- beta-NaS (P6<sub>3</sub>/mmc), -3% (11-20) biaxial strain: DFT (PBEsol) hole effective mass m<sub>h</sub>* harmonically averaged over directions 0.823 m_e, strain-induced change in total energy 7.451 meV atom⁻¹, direction-averaged in-plane stress σ<sub>ip</sub> (positive for tension) -1.631 GPa
- ScVGe<sub>4</sub> (F222), +0.5% (010) biaxial strain: PET-OMat-S (machine-learned potential) volume per atom 17 Å³/atom